DFT results

hydroxylated bixbyite In2O3(111), with 3.4 bridging OH per nm², surface O atom (bonded to 3 In, and to Hf of the adsorbate; 0.3 Å below the adsorbate-free surface's top heavy atom) beside the adsorbed product of the step O-H* + Hf(NMe2)4 → O-Hf(NMe2)3* + HNMe2, coverage 0.56 per nm² by r²SCAN+rVV10 (remark: the product may have lower forms) => min. O-In bond distance 2.17 Å, d_max(O–In) 2.40 Å, d(O–Hf_ads) 2.04 Å